DFT results

TaMo2VS8 (space group Imm2) was studied in PBEsol+DMFT, where its maximum long-time d-shell magnetic moment in the paramagnetic phase equals 0.744 μ_B and its instantaneous d-shell moment (maximum over sites) equals 1.898 μ_B.

Within PBEsol+DMFT, RhFeSrAs2 (space group I-4m2) is found to have a maximum long-time d-shell magnetic moment in the paramagnetic phase of 0.457 μ_B and an instantaneous d-shell moment (maximum over sites) of 1.869 μ_B.

Ba2Mn2As2O (space group C2/m) was studied in PBEsol+DMFT, where its maximum long-time d-shell magnetic moment in the paramagnetic phase equals 4.668 μ_B and its instantaneous d-shell moment (maximum over sites) equals 4.705 μ_B.

CrRh2 (space group I4/mmm) was studied in PBEsol+DMFT, where its maximum long-time d-shell magnetic moment in the paramagnetic phase equals 0.569 μ_B, its instantaneous d-shell moment (maximum over sites) equals 2.162 μ_B and its effective mass enhancement equals 1.393.

Within PBEsol+DMFT, the (101) surface of Zr3RuFe2 (space group P4/mmm) (9.0 Å film) is found to have a maximum long-time d-shell magnetic moment in the paramagnetic phase of 0.570 μ_B, an instantaneous d-shell moment (maximum over sites) of 1.816 μ_B and an effective mass enhancement of 1.384.

Within PBEsol+DMFT, Va_O^0 (6-fold site) in MoY2Ba3O9 (space group P-3m1) (30-atom host supercell) is found to have a maximum long-time d-shell magnetic moment in the paramagnetic phase of 0.791 μ_B and an instantaneous d-shell moment (maximum over sites) of 1.625 μ_B.

Within PBEsol+DMFT, Ni_Ca in Al2CaO4 (space group P2_1/m) (1 of 4 replaced) is found to have a maximum long-time d-shell magnetic moment in the paramagnetic phase of 1.922 μ_B and an instantaneous d-shell moment (maximum over sites) of 1.944 μ_B.

Cr2TiTe6 (space group C2/m) was studied in PBEsol+DMFT, where its maximum long-time d-shell magnetic moment in the paramagnetic phase equals 3.196 μ_B and its instantaneous d-shell moment (maximum over sites) equals 3.449 μ_B.

FeNbScSi2 (space group C2/m) was studied in PBEsol+DMFT, where its maximum long-time d-shell magnetic moment in the paramagnetic phase equals 0.317 μ_B, its instantaneous d-shell moment (maximum over sites) equals 1.735 μ_B and its effective mass enhancement equals 1.229.

Within PBEsol+DMFT, a (100)-oriented film of NiPdCaP2 (thickness ≈ 8 Å) is found to have a maximum long-time d-shell magnetic moment in the paramagnetic phase of 0.087 μ_B, an instantaneous d-shell moment (maximum over sites) of 0.973 μ_B and an effective mass enhancement of 1.202.

The (010) surface of La2NiAgZn (space group P21/m) (6.7 Å film) was studied in PBEsol+DMFT, where its maximum long-time d-shell magnetic moment in the paramagnetic phase equals 0.049 μ_B, its instantaneous d-shell moment (maximum over sites) equals 1.020 μ_B and its effective mass enhancement equals 1.046.

P_As (next to 3 Hf and 3 Mn) in HfMnAs2 (space group P-3m1) (1 of 16 replaced) was studied in PBEsol+DMFT, where its maximum long-time d-shell magnetic moment in the paramagnetic phase equals 3.703 μ_B and its instantaneous d-shell moment (maximum over sites) equals 3.837 μ_B.